Calculated properties

methylated amorphous SiO2 (a model of SiOCH), with 2.8 Si-CH3 and 1.4 OH per nm², reaction OH* + triazole → C2H2N3* + H2O (triazole = 1,2,4-triazole), 1.45 nm² cell, gas at 10 Pa by transition-state theory on ωB97M-V//r2SCAN+rVV10 (remark: r2SCAN+rVV10 missed its lab check on sticking probabilities; one patch of a glass that a learned potential made; the slab may have a lower form) -> Arrhenius activation energy of the reaction from the adsorbed state at 250 °C 1.42 eV, log10 of the rate constant from the adsorbed state in s⁻¹ at 250 °C -1.6, lg(k_rev/s⁻¹), T = 250 °C 8.7, base-10 logarithm of the reactive sticking coefficient, 250 °C -10.3